ligand exchange Rh(hfac)(CO)<sub>2</sub> + AlH(CH<sub>3</sub>)<sub>2</sub> → RhH(CO)<sub>2</sub> + Al(hfac)(CH<sub>3</sub>)<sub>2</sub> in the gas phase, hfac: hexafluoroacetylacetonate by ωB97M-V//ωB97X-D3(BJ) (remark: not checked against measurements) => enthalpy of the singlet transition state for step 2 of 2 relative to the separated reactants at 298 K -122.1 kJ/mol
the gas-phase ligand exchange WOCl4 + In(CH3)3 → WO(CH3)Cl3 + In(CH3)2Cl by PW6B95-D3(BJ)//ωB97X-D3(BJ) (remark: not checked against measurements) => enthalpy of the singlet transition state for step 1 of 2 relative to the separated reactants at 298 K -22.1 kJ/mol
gas-phase oxidative addition Ir(C2H4)Cp + CH4 → IrH(C2H4)(CH3)Cp by PW6B95-D3(BJ)//ωB97X-D3(BJ) (remark: the same calculation in ωB97M-V missed its lab check on activation energies) => enthalpy of the singlet transition state for step 2 of 2 relative to the separated reactants at 298 K -20.1 kJ/mol
gas-phase GeH<sub>4</sub> activation by MoCl<sub>4</sub> through oxidative addition to yield MoH(GeH<sub>3</sub>)Cl<sub>4</sub> by ωB97M-V//ωB97X-D3(BJ) (remark: this method missed its lab check on activation energies; part of the path wasn't followed, so the barrier may be higher) => Δ‡H at 298 K referenced to the separated reactants (singlet reaction path) 135.3 kJ/mol
gas-phase SiH<sub>2</sub>Cl<sub>2</sub> activation by Ru(CH<sub>2</sub>CHCH<sub>2</sub>)<sub>2</sub> through oxidative addition to yield Ru(CH<sub>2</sub>CHCH<sub>2</sub>)<sub>2</sub>(SiH<sub>2</sub>Cl)Cl by ωB97M-V//ωB97X-D3(BJ) (remark: this method missed its lab check on activation energies) => enthalpy of the singlet transition state for step 2 of 2 relative to the separated reactants at 298 K -50.8 kJ/mol
metathesis reaction WHF<sub>5</sub> + BH<sub>3</sub> → WH<sub>2</sub>F<sub>4</sub> + BH<sub>2</sub>F in the gas phase by CCSD(T)//ωB97X-D3(BJ) (ωB97X-V for some structures) (remark: not checked against measurements; its basis overbinds saddles with such heavy atoms, so the barrier is probably too low) => enthalpy of the singlet transition state for step 2 of 2 relative to the separated reactants at 298 K -53.8 kJ/mol
gas-phase ligand exchange MoO2I2 + Al(N(CH3)2)3 → MoO2(N(CH3)2)I + Al(N(CH3)2)2I by PW6B95-D3(BJ)//ωB97X-D3(BJ) (remark: not checked against measurements) => enthalpy of the singlet transition state for step 2 of 2 relative to the separated reactants at 298 K -110.0 kJ/mol